Simulation summary

1. Al$_{3}$As$_{4}$In in P$\bar{4}$3m, no. 215: SevenNet-l3i5 (machine-learned potential) V/N 25 Å³ per atom
2. NbP$_{2}$Ta in Imm2, no. 44: PET-OMAD-S (machine-learned potential) V/N 16 Å³ per atom
3. NiSi$_{4}$Ti$_{3}$ in Pm, no. 6, -4.5% (100) biaxial strain: MACE-MPA-0 (machine-learned potential) V/N 13 Å³ per atom
4. CaMn$_{2}$Sb$_{2}$ in P$\bar{3}$m1, no. 164: DFT-r2SCAN V/N 26 Å³ per atom